Simulation summary

| Formula | Symmetry | System | experiment | Functional | Result |
|---|---|---|---|---|---|
| PtNiGeSi | Pm, no. 6 | - | - | DFT-PBE | formation energy per atom -0.5 eV atom⁻¹ |
| In2GaAlN4 | Aem2, no. 39 | - | - | GFN1-xTB (tight binding) | volume 15 Å³ per atom |
| nickel disilicide | Fm-3m, no. 225 | (001)-plane biaxial strain: +1.5% | unstrained NiSi2 (cubic, Fm-3m): density 4.83 g/cm³ (298 K) | DFT-PBE | ρ_calc 4.689 g cm⁻³; mean nearest-neighbor separation 2.365 Å; shortest center-to-vertex distance in the Si coordination polyhedron 2.365 Å; maximum first-shell bond length around silicon 2.365 Å; lattice strain Δd/d_0 of the (001) planes -2.083 % |
| BaSrO2 | R-3m, no. 166 | (11-20)-plane biaxial strain: -3.6% | - | rigid-ion Morse (force field) | volume 18 Å³ per atom |
| B2 NbRu | Pm-3m | - | - | AM05+SOC | DOS within ~0.2 eV of E_F 1.609 states/eV per atom; average v_F 3.256 10⁵ m/s |
| HfSSe | P3m1, no. 156 | uniaxial strain ∥ [1-100]: -0.75% | - | rev-vdW-DF2 | softest optical mode frequency at q = 0 (negative if unstable) 98.34 cm^-1 |
| BaMg2S3 | Cmcm, no. 63 | - | - | DFT-PBE | electron effective mass m* 0.33 m_0 |
| GeSi3C3Sn | Pmm2, no. 25 | uniaxial strain ∥ [100]: +1.5% | - | GFN1-xTB (tight binding) | volume 14 Å³ per atom |